Simulation summary

With harmonic transition-state theory on optB88-vdW//rev-vdW-DF2, we obtain for the reaction MoCp2* → Mo(Cp)* + (Cp)* on Mo/Si-terminated tetragonal MoSi2(110) (remark: the same calculation in rev-vdW-DF2 missed its lab check on barriers) a log₁₀ of the forward rate constant kf (s⁻¹) at 200 °C of 6.8, a log₁₀ of the forward rate constant kf (s⁻¹) at 300 °C of 8.0, a log₁₀ of the forward rate constant kf (s⁻¹) at 400 °C of 8.8 and a log10 of the site-normalized backward rate constant in s⁻¹ at unit coverages, 300 °C of 8.7.